DFT results

NiRuSi4 (P4/mmm, #123) by r²SCAN → bulk modulus B 170 GPa
Al3P2N (P3m1, #156) by LDA → bulk modulus B 107 GPa
Al2RhNi (P4/mmm, #123) by r²SCAN → bulk modulus B 194 GPa
ordered Hf0.5Zr0.5B (P4/mmm, #123) by PBEsol → bulk modulus B 175 GPa